DFT results

Within HSE06 hybrid DFT, Mo substituting for Nb (site 3 of 3) in Ta7Nb5 (space group Cmmm) (1 in 10) is found to have a density of states N(E) averaged over approximately EF ± 0.4 eV of 1.087 states/eV per atom.
Within rev-vdW-DF2, the (100) surface of LaZnAs2 (space group P4/nmm) (8.1 Å film) is found to have a work function φ of 3.93 eV.